{"compound": "Ta₅Ru₃", "space_group": "P4/mmm, #123", "system": "(110) face, 6.7 Å thick film", "method": "HISS", "DOS within ~0.2 eV of EF [states/eV per atom]": 0.543}
{"compound": "CaNiIn4", "space_group": "Cmcm", "system": "(110) surface, 12.7 Å film", "method": "r²SCAN", "DOS within ~0.2 eV of EF [states/eV per atom]": 0.448}
{"compound": "Ti₃MoC₃", "space_group": "Cmcm, #63", "system": "(001) face, 4.3 Å thick film", "method": "r2SCAN+SOC", "remark": "doubtful", "DOS within ~0.2 eV of EF [states/eV per atom]": 0.168}
{"compound": "TaSe₂ (tantalum diselenide)", "space_group": "R-3m, #166", "method": "HSE06+D3(BJ)", "DOS within ~0.2 eV of EF [states/eV per atom]": 0.452, "Fermi-surface average of vF [10⁵ m/s]": 5.966}